{"formula": "CuPt-ordered GaP0.5As0.5", "measured": "GaP0.5As0.5 (alloy, F-43m): smallest direct gap = 2.04 eV (polycrystal, 1e+17 carriers per cm³, 300 K, electroreflectance)", "xc": "HSE06@PBE", "computed min. direct gap [eV]": 1.509}